First-principles data

## V_O with NH added, near the amorphous SiO2/amorphous InGaZnO4 interface, 6.4 angstroms inside the InGaZnO4 (amorphous) from interface 1
r2SCAN results
remark: one site in one model; a nearby site is lower; a lower state of another sort isn't counted; a lower structure may be missing; the passivant doesn't stay bonded at the defect; includes a wider rearrangement of the stack; an unsure charge correction; not checked against measurements
binding energy (positive if bound) relative to a free NH radical, charge +2 before and after: 2.69 eV
binding energy of NH relative to the isolated radical (Fermi energy at the a-InGaZnO4 valence-band maximum, positive if favourable): 4.26 eV
binding energy with respect to the gas-phase NH radical (positive when bound) for a Fermi level in the middle of the amorphous InGaZnO4 band gap: 3.37 eV

## V_O with NH added, near the amorphous HfO2/amorphous In2O3 interface, 0.0 angstroms inside the HfO2 (amorphous) from interface 1
r2SCAN results
remark: one site in one model; a lower structure may be missing; the passivant doesn't stay bonded at the defect; its depth differs with its charge; not checked against measurements
binding energy (positive if bound) relative to a free NH radical, charge +2 before and after: 1.90 eV